Calculated properties

DFT-PBEsol predicts that AcK2SbSe4 in P2/m has a harmonic average of the effective mass of holes over crystal directions of 0.839 m0, an arithmetic mean of the Voigt and Reuss shear moduli of 19.17 GPa, an E_VRH of 48.41 GPa, a ν (Hill average) of 0.263 and a v_L (polycrystal) of 3.468 km s⁻¹. DFT-PBEsol gives CsKNa2S2 in P4mm a harmonic average of the effective mass of holes over crystal directions of 1.292 m0, an arithmetic mean of the Voigt and Reuss shear moduli of 10.57 GPa, an E_VRH of 27.67 GPa, a C11 of 44.65 GPa and a C12 of 7.96 GPa. WC predicts that Li2SrTe2 in P-3m1 has a harmonic average of the effective mass of holes over crystal directions of 0.404 m0. DFT-HSE06 predicts that Ba2CdMg3Sb4 in C222 has a harmonic average of the effective mass of holes over crystal directions of 0.266 m0, an arithmetic mean of the Voigt and Reuss shear moduli of 16.22 GPa, an E_VRH of 42.38 GPa, an ω_max(Γ) of the simulation cell of 284.9 cm^-1, a formation energy referenced to the I4/mmm phases of BaMg2Sb2 and BaCd2Sb2 of -4.683 meV/atom and a ν (Hill average) of 0.306. TASK gives Ba2Mg2P2O in P63/mmc a harmonic average of the effective mass of holes over crystal directions of 0.783 m0. r²SCAN+SOC gives Ag2GeS3 in Cc a harmonic average of the effective mass of holes over crystal directions of 0.564 m0. DFT-r2SCAN gives Rb2YScSe2S2 in P2/m a harmonic average of the effective mass of holes over crystal directions of 0.496 m0, an ω_max(Γ) of the simulation cell of 273.8 cm^-1 and a formation energy referenced to the P2/m phases of Rb2YScSe4 and Rb2YScS4 of 4.819 meV/atom. mBEEF gives CaKO4RbSn in P2/m (remark: doubtful) a harmonic average of the effective mass of holes over crystal directions of 1.591 m0.